First-principles data

With DFT-PBE, we obtain for the CoAl₅ (001) surface [P2/m] (19.4 Å thick) an electron work function of 4.08 eV. With WC, we obtain for the Ga₂CO (112̄0) surface [R3m] (4.9 Å thick) (remark: doubtful) an electron work function of 4.83 eV. With DFT (r2SCAN), we obtain for the HfTa₂C₃ (001) surface [I4/mmm] (6.7 Å thick) an electron work function of 3.45 eV. Calculations on the CaBi₂ (001) surface [Cmcm] (6.8 Å thick) with DFT-PBEsol yield an electron work function of 3.95 eV.